Computed values

ωB97M-V//r2SCAN+rVV10 run on β-Si3N4(0001) surface with 6.0 NH2/nm² and 6.0 NH/nm², reaction N-H* + Sb(NMe2)3 → N-Sb(NMe2)2* + HNMe2 (first ligand exchange), 1.50 nm² supercell (remark: r2SCAN+rVV10 missed its lab check on barriers) finished: energy barrier measured from the adsorbed state = 1.07 eV, TS energy vs. separated reactants = 0.33 eV, backward barrier from the adsorbed products = 0.45 eV
PBEsol + defect scattering theory run on WAl5 (space group P6322), pair made of a missing Al atom and O at an interstitial site, vacancy on the 2d Al site, in a hole beside the vacant site (remark: not checked against measurements; only the initial slope, as a whole at.% may add far less; probably only metastable against splitting into two defects) finished: isotropic average of the dilute-limit defect resistivity per at.% = 53.2 μΩ cm per at.%
B3LYP-D4/C-PCM run on HF-mediated splitting of the Ti–O bond in the Ti(OH)3-OSi(OH)3 cluster model of titanium silicate in aqueous media, microsolvated by 3 extra waters, 1 mol/L etchant, metal binds the entering ligand first (remark: this method missed its lab check; the metal has fewer neighbors than in many solids, so may react far more easily than its film; the metal may hold too few waters; ωB97M-V's barriers on metals are below measured ones; forms with a further bridge, which can be much lower, were left out) finished: Gibbs free energy increase at 25 °C between the two points that define the ωB97M-V barrier = 28.0 kJ/mol
optB88-vdW//rev-vdW-DF2 run on I loss from adsorbed cyclo[CH(SiI2)CHCHCHCH] to give adsorbed cyclo[CH(SiI)CHCHCHCH] and adsorbed I on Sc/Si-terminated ScSi(010) (axes ordered c < a < b) (remark: the same calculation in rev-vdW-DF2 missed its lab check; only an estimate, as no saddle converged) finished: activation energy from the adsorbed reactant = 0.13 eV
HSE06 hybrid DFT run on disilicon dinitride oxide (space group Cmc21), pair made of antisite N on the O sublattice and antisite N on the O sublattice, ground-state configuration in each charge state (remark: not checked against measurements) finished: defect relaxation volume in charge state +1 at EF = E_VBM = 7.5 Å3, relaxation volume of the defect with charge +1, electron chemical potential at the CBM = 16.8 Å3
ωB97X-D3(BJ) run on transition state of the gas-phase ligand exchange Ti(N(CH3)2)2Cl2 + SiH2Cl2 → Ti(N(CH3)2)Cl3 + SiH2ClN(CH3)2, reaction step 1 of 2 on the singlet potential energy surface finished: Ti-N bond length (bond that breaks during the reaction) = 1.91 Å, titanium-nitrogen bond order from Mayer analysis for the bond that the reaction breaks = 0.92, Si-Cl bond length (bond that breaks during the reaction) = 2.07 Å, silicon-chlorine bond order from Mayer analysis for the bond that the reaction breaks = 1.05, r(Ti–Cl) for the bond made in the reaction = 2.97 Å, Mayer bond order (MBO) of the Ti–Cl bond created during the reaction = 0.21
LAK on r2SCAN geometries run on amorphous In-Ga-Zn oxide (In:Ga:Zn = 2:1:2), O atom (bonded to 1 In, 1 Ga and 1 Zn; 2.78 Å from the defect) at an O vacancy holding two H (charge 0; as two H on metals; the missing O was bonded to 2 In and 1 Zn; nearest metals Zn at 2.0 Å, In at 2.1 Å, Zn at 2.9 Å, In at 3.1 Å and Zn at 3.4 Å) (remark: such values missed their lab check; a learned potential made the glass; includes a lasting rearrangement of the glass) finished: C_Q(¹⁷O) = 3.73 MHz
PBEsol on HSE06 geometries run on SiO2 on 4H-SiC(0001) and (000-1), Si dangling bond (backed by three C) with added SH (charge 0; 0.8 Å into the amorphous SiO2 from the interface at the Si face (0001) of 4H-SiC; nearest its centre are S at 0.8 Å, H at 1.3 Å and Si at 1.7 Å) in a stack (remark: atoms' shifts narrowly missed their lab check; one small model of the interface) finished: defect-induced initial-state ΔEB(Si 2p) for one atom at a distance of 4.6 Å from the defect center = 0.10 eV